DFT results

[r2SCAN+rVV10] AuBi4Pt3Sr2 [P-4m2]: ħω_p = 3.79 eV, root-mean-square Fermi velocity = 6.11 ×10⁵ m/s, ρ·λ = 22.1 ×10⁻¹⁶ Ω m², smallest principal plasma frequency = 2.57 eV, maximum plasma energy ħω_p = 4.26 eV, ρλ product along the best axis = 18.1 ×10⁻¹⁶ Ω m²
[r2SCAN+rVV10] C15H15Cl2N3O4 [P-1]: hole effective mass at 20° from the normal to the ac plane = 13 m0, m*h (18° off [110]) = 40 m0
[r²SCAN] MoPtTa6 [I4/mmm]: DOS at the Fermi level = 0.56 per eV per atom
[r2SCAN+rVV10] CeScSb [I4/mmm]: average Bader charge of Ce = 1.17 e, average Bader charge of Sc = 0.87 e, average Bader charge of Sb = -2.03 e
[r²SCAN] Cu2Zn [Cmmm]: spectral width of the indefinite-permittivity range = 0.00 eV, average imaginary part of the interband relative permittivity (800–2500 nm) = 15
[r²SCAN] Ge3PRh6Zr [P-6m2]: bulk modulus B0 = 218 GPa
[r²SCAN] AgBe4O7Sb [P6_3mc]: O 2p PDOS per atom integrated over occupied states = 5.0, oxygen 2p band centre (filled states only, valence band top at zero) = -3.50 eV
[r²SCAN] Cu2Mg4Y3 [C2/m]: reflectivity (450 nm) = 55 %, reflectivity (550 nm) = 60 %, reflectivity (633 nm) = 63 %, reflectivity (650 nm) = 63 %
[r2SCAN + SOC] TiCrSi [P-62m]: MCA constant = -0.42 MJ/m³, E_MCA = -0.11 meV per magnetic atom, spin magnetization = 0.36 T
[r²SCAN] BaB2S4 [Cc]: mean atoms-in-molecules (AIM) basin volume for Ba = 27.9 Å3, mean atoms-in-molecules (AIM) basin volume for B = 3.9 Å3, mean atoms-in-molecules (AIM) basin volume for S = 28.9 Å3
[r²SCAN] B18Ba2Y [P4/mmm]: unscreened Drude plasma frequency ħω_p = 3.10 eV, minimum unscreened plasma energy over polarizations = 1.95 eV, lowest plasmon excitation energy = 1.26 eV, width of the transparent region above the plasmon frequency = 0.90 eV, solar absorptance αs (opaque) = 65 %, luminous transmittance of a 10 nm thick film = 73 %
[r²SCAN] F7Na2Tc [C2/c]: hole effective mass along b = 11 m0
[r²SCAN] NiAs-type AsTi: real part ε1 of the complex permittivity for 633 nm light = 6.0, imaginary part of the dielectric constant at a wavelength of 633 nm = 17
[r²SCAN] CoSc2Zn [Cmcm]: bulk modulus B0 = 87 GPa
[r²SCAN] CaIrLa2Sr [P4/mmm]: strontium 4d density of states at the Fermi energy per eV per strontium atom = 0.64, calcium 3d density of states at the Fermi energy per eV per calcium atom = 0.28, lanthanum 5d density of states at the Fermi energy per eV per lanthanum atom = 0.72, lanthanum 4f density of states at the Fermi energy per eV per lanthanum atom = 0.066, iridium 5d density of states at the Fermi energy per eV per iridium atom = 0.14
[r2SCAN shifted to the HSE06 gap] Na2O7TeU [Ama2]: na(589 nm) = 1.91, n (E ∥ b, λ = 589 nm) = 1.93, n (E ∥ c, λ = 589 nm) = 1.92